DFT results

Sn2PSe [R-3m], (10-14) surface; r²SCAN; electron work function 4.5 eV
BaPd5 (11-21) [#191]; r²SCAN; electron work function 3.9 eV
V2W [Fd-3m], (100) surface; r²SCAN; electron work function 3.9 eV
VW3 [Pm-3n], (100) surface; r²SCAN; electron work function 4.4 eV
NbAlB4 (0001) [#191]; PBEsol; electron work function 4.8 eV
NaTa3N5 (100) [#63]; r²SCAN; electron work function 2.6 eV
Ta6InSb (111) [#200]; PBEsol; electron work function 4.1 eV
HfTaCN (01-18) [#166]; r²SCAN; electron work function 3.0 eV
Sc4ZrAu5 (110) [#12]; r²SCAN; electron work function 3.5 eV
V2CrFe (110) [#225], non-spin-polarized; PBEsol; electron work function 4.8 eV
Ti2Nb3Al (01-11) [#164]; r²SCAN; electron work function 3.8 eV
Mg3PbO (111) [#221]; r²SCAN+rVV10; electron work function 4.1 eV
YSi3 [I4/mmm], (101) surface; r²SCAN; electron work function 4.4 eV
PdPo (10-11) [#194]; r²SCAN; electron work function 4.6 eV
ScNbB4 (0001) [#191]; r²SCAN; electron work function 3.4 eV
Zr2S (10-10) [#194]; r²SCAN; electron work function 4.1 eV
Cu3Al (20-21) [#194]; r²SCAN; electron work function 4.8 eV
Sr2In3GaAs4 (11-20) [#156]; r²SCAN; electron work function 3.5 eV
Hf2As3 (111) [#129]; r²SCAN; electron work function 4.3 eV
EuDy2Ta2WN6 [Cmcm], (001) surface; r²SCAN; electron work function 3.0 eV
Y3Ni2B2N3 [I4/mmm], (112) surface, no spin; r²SCAN; electron work function 2.9 eV
LiGa2 (10-13) [#194]; r²SCAN; electron work function 3.8 eV
rutile platinum dioxide (210); r²SCAN; electron work function 6.7 eV
NiIr3 (221) [#221]; r²SCAN; electron work function 5.1 eV